formula; symmetry; system; method; remark; formation energy for EF in the middle of the band gap [eV]
Sb2S3; P-1; interstitial H, in the growth that favours it most; r2SCAN+rVV10 with HSE06 band edges; further charges may be stable; 1.15
rock-salt strontium monoxide; Fm-3m; missing O atom, in the growth limit that most favours this defect; r2SCAN with HSE06 band edges; further charges may be stable; -0.56